First-principles data

Calculations on PTaO₄ [Cmmm, orthorhombic] ([010] axis strained uniaxially by +3%) with PET-OMAD-S (machine-learned potential) yield an E_strained − E_unstrained of 16.77 meV/atom and a uniaxial stress (tension positive) of 18.27 GPa.
With MACE-MPA-0 (machine-learned potential), we obtain for GaAl2P3 [I-4m2] (+2% biaxial strain in the (100) plane) an E_strained − E_unstrained of 9.066 meV/atom and a mean biaxial stress (tension positive) of 3.454 GPa.
Calculations on Ag5CuSn2 [Pmm2] (-1.2% uniaxial strain along [100]) with PET-MAD-S 1.6 (machine-learned potential) yield an E_strained − E_unstrained of 0.617 meV/atom and a uniaxial stress (tension positive) of -0.903 GPa.
With revPBE, we obtain for AlH₃ [R3̄c, rhombohedral] (-2.25% (101̄0) biaxial strain, out-of-plane dimension fixed) an E_strained − E_unstrained of 4.548 meV/atom and a mean biaxial stress (tension positive) of -2.452 GPa.
Calculations on ZrO₂ [P4₂/nmc, tetragonal] (+2.4% (001) biaxial strain, out-of-plane dimension fixed) with CHGNet 0.3.0 (machine-learned potential) yield an E_strained − E_unstrained of 19.50 meV/atom and a mean biaxial stress (tension positive) of 10.59 GPa.
With PET-OMat-S (machine-learned potential), we obtain for L12 Pt3Ga [Pm-3m] (+1.5% uniaxial strain along [111], other dimensions held) an E_strained − E_unstrained of 3.251 meV/atom and a uniaxial stress (tension positive) of 4.399 GPa.
With PET-OMAD-S (machine-learned potential), we obtain for PtPd₃Ni₂Si₃ [Amm2, orthorhombic] ([001] axis strained uniaxially by -2%) an E_strained − E_unstrained of 2.685 meV/atom and a uniaxial stress (tension positive) of -3.222 GPa.
Calculations on Ag3CuNi2Sn2 [P-4m2] (+1.6% uniaxial strain along [100]) with SevenNet-l3i5 (machine-learned potential) yield an E_strained − E_unstrained of 0.694 meV/atom and a uniaxial stress (tension positive) of 0.855 GPa.
Calculations on Sr₃HfTiO₇ [I4mm, tetragonal] ([100] axis strained uniaxially by -2.4%) with PET-OMAD-S (machine-learned potential) yield an E_strained − E_unstrained of 6.735 meV/atom and a uniaxial stress (tension positive) of -6.313 GPa.
Calculations on CdTe (+0.5% equibiaxial strain in (110)) with GGA-PBEsol yield an E_strained − E_unstrained of 0.269 meV/atom and a mean biaxial stress (tension positive) of 0.331 GPa.
Calculations on Mg₂ZnO₃ [C2/m, monoclinic] (-3% equibiaxial strain in (001)) with rigid-ion Morse (force field) yield an E_strained − E_unstrained of 20.05 meV/atom and a mean biaxial stress (tension positive) of -12.09 GPa.
Calculations on Al₂PAs [P3m1, trigonal] ([0001] axis strained uniaxially by +2%) with PET-OMAD-S (machine-learned potential) yield an E_strained − E_unstrained of 3.415 meV/atom and a uniaxial stress (tension positive) of 2.524 GPa.
With PET-OMat-S+D3(BJ) (machine-learned potential), we obtain for 2H-WSSe [P6₃mc, hexagonal] (-1% equibiaxial strain in (0001)) an E_strained − E_unstrained of 2.927 meV/atom and a mean biaxial stress (tension positive) of -2.550 GPa.
With PET-OMat-S (machine-learned potential), we obtain for Ba₂PCl [R3̄m, rhombohedral] ([112̄0] axis strained uniaxially by +1.6%) an E_strained − E_unstrained of 1.258 meV/atom and a uniaxial stress (tension positive) of 0.690 GPa.
With GGA-PBEsol, we obtain for a sheet of WMo3S8 (+1.5% uniaxial strain along a shortest lattice vector) an E_strained − E_unstrained of 2.436 meV/atom and a σ2D (uniaxial, tensile positive) of 1.927 N/m.
Calculations on IrNi₅Cu₂Al₈ [Cmmm, orthorhombic] (+1% equibiaxial strain in (001)) with SevenNet-l3i5 (machine-learned potential) yield an E_strained − E_unstrained of 1.755 meV/atom and a mean biaxial stress (tension positive) of 2.169 GPa.